{"compound": "rhombohedral Te₃MoO₁₂", "space_group": "R3̄", "system": "(0001) plane strained biaxially by +1%", "method": "optB88-vdW", "remark": "doubtful", "hole mass (harmonic mean over directions) [m_e]": 2.091}
{"compound": "rhombohedral ordered AlP₀.₅Sb₀.₅", "space_group": "R3m", "method": "GLLB-SC", "hole mass (harmonic mean over directions) [m_e]": 0.256}